orthorhombic B4N3P [Imm2]; M06-SX (remark: doubtful: it includes the strain energy of another functional's geometry); enthalpy of mixing ΔH_mix from the Fmm2 end members BN and BP 325.3 meV/atom
B4P3N [Imm2]; HSE06 hybrid DFT (remark: doubtful: it includes the strain energy of another functional's geometry); enthalpy of mixing ΔH_mix from the Fmm2 end members BN and BP 186.1 meV/atom
orthorhombic B2NP [Amm2]; M06-SX (remark: doubtful: it includes the strain energy of another functional's geometry); enthalpy of mixing ΔH_mix from the Fmm2 end members BN and BP 440.6 meV/atom